Calculated properties

silver bismuth sulfide [P-31m]
functional: r²SCAN+D4
formation energy: -0.27 eV/atom
lab value: AgBiS2 (phase not stated): formation enthalpy = -118.6 kJ/mol (298 K, EMF)

ScOs3B4 [Pmmn]
functional: r2SCAN meta-GGA
density: 12.83 g/cm³
cohesive energy: 7.09 eV/atom
states at Fermi level: 0.25 per eV per atom